Simulation summary

We ran r²SCAN on orthorhombic VNa₅O₅ [Pbcm] and found that its highest longitudinal-optic (LO) polar mode frequency is 898 cm^-1.

When p-type conduction in tetragonal Ga₂ZnSiAs₄ [I4̄2m] is calculated with r2SCAN + SOC, the (S²σ/τ)_max at T = 300 K is 9.0 ×10¹⁰ W/(m K² s), the (S²σ/τ)_max at T = 600 K is 32 ×10¹⁰ W/(m K² s) and the (S²σ/τ)_max at T = 900 K is 62 ×10¹⁰ W/(m K² s).